First-principles data

Q: What does r2SCAN+rVV10 give for P4O3S6 (P21/m, #11)?
A: The distance to the next valence band is 0.00 eV.

Q: What does r2SCAN+rVV10 give for C9H21P (P-1)?
A: The distance to the next valence band is 0.04 eV.

Task: estimate the r2SCAN+rVV10 result for Fr2PoBr2Cl4 (I4/mmm, #139).
Answer: distance to the next valence band 0.53 eV

Q: What does r2SCAN+rVV10 give for KPbInCl6 (P-31c, #163)?
A: The distance to the next valence band is 0.00 eV.